HSE06 run on Sb3AsS6, neutral missing As atom (v_As) in a sheet, 40-atom cell (remark: doubtful) finished: E_vac − E_VBM = 5.57 eV
SOGGA run on (0 1 0) monoclinic ordered In0.4Al0.6P0.6As0.4 surface [Cm], 4.0 Å film finished: E_vac − E_VBM = 5.55 eV
r2SCAN run on tetragonal InPO4 [I41/amd], Ge substitutional on In (Ge_In), 1 in 6 finished: net magnetic moment of the simulation cell (spin only) = 1 Bohr magnetons, largest local magnetic moment (spin contribution) = 0.277 Bohr magnetons
r2SCAN run on tetragonal RhPtAg [P4/nmm], Cu substitutional on Ag (Cu_Ag), 25% Cu finished: unit-cell parameter a = 2.743 angstrom, lattice parameter c = 11.89 angstrom, doped-site bond distance d_avg, averaged over the 12 nearest neighbours = 2.790 angstrom, lattice volume change on a per-atom basis = -2.619 %
HSE06 run on tetragonal Ba3PtO4 [I4/mmm] finished: calculated widest gap in the density of states around EF = 3.111 eV, calculated highest occupied to lowest unoccupied eigenvalue gap = 3.111 eV
r2SCAN run on monoclinic ordered Pd2NiSi2.5Ge1.5 [Cm] finished: DOS within ~0.4 eV of EF = 0.315 states/eV per atom
HSE06+D3 run on monoclinic ordered Hf0.8Zr0.2S2 [C2/m], freestanding sheet, 1 layer finished: E_vac − E_CBM = 4.96 eV
LDA run on (1 0 0) monoclinic MgNi6In5 surface [C2/m], 19.6 Å film finished: electron work function = 4.79 eV
r2SCAN run on hexagonal Ti4AlSnC2 [P-6m2], neutral missing Al atom (v_Al), 32-atom cell finished: DOS within ~0.4 eV of EF = 0.502 states/eV per atom
HSE06 run on Ti2NbC, film, in (100) orientation,, about 10 Å thick (on the ordered crystal's own axes) finished: calculated VBM–CBM gap = 0.00 eV
r2SCAN run on orthorhombic ordered Hf1.5Zr0.5Co [Pmc21], Au substitutional on Co (Au_Co) (next to 5 Hf and 2 Zr), 1 in 8 finished: DOS within ~0.4 eV of EF = 0.654 states/eV per atom
PET-OMat-S (machine-learned potential) run on β-LiPb, neutral Li on the Pb site (Li_Pb), 32-atom cell, Pb-rich finished: formation energy = 0.65 eV